DFT results

Y2Zr3Si4 [P41212], (302) surface | r2SCAN+rVV10 | surface energy per unit area 1.97 J/m2
ferrielectric CIPS, (023) surface | r2SCAN meta-GGA (remark: may be polar) | surface energy per unit area 0.29 J/m2
Li3LaPd2 [C2/m], (20-1) surface | r2SCAN meta-GGA | surface energy per unit area 0.64 J/m2
Pd3Au2Bi [P-3m1], (10-12) surface | r2SCAN meta-GGA | surface energy per unit area 0.93 J/m2